First-principles data

Task: estimate the r2SCAN+rVV10 result for a surface Ru atom (bonded to 9 Ru, and to Br and Hf of the adsorbate; 1.2 Å below the adsorbate-free surface's top heavy atom; one of 2 alike) beside intact adsorbed HfBr4 on Ru(0001) surface with a 1/4 ML p(2×2) oxygen adlayer in hcp hollow sites (θ = 0.99 nm⁻²) (remark: partly dissociated, with a bond stretched by over 18%; a bond of the surface opens).
Answer: minimum bond distance r_min(Ru–Ru) 2.58 Å, largest bonded Ru–Ru distance 2.85 Å, Ru–Br bond length to the adsorbate 2.68 Å and Ru–Hf bond length to the adsorbate 3.11 Å